- monoclinic ZrO2 (P21/c), Os on Zr's site, charge +2, spin 1, about C1 symmetry, nucleus: O with 1 Os at 2.09 Å, 3 Zr at 2.23 to 2.34 Å and 2 O at 2.38 to 2.39 Å, 2.09 Å from the atom with the most spin: r2SCAN on HSE06 geometries electric quadrupole interaction constant eQV_zz/h of O-17 -6.19 MHz, spin density integrated over the atom's Voronoi cell 0.014 electrons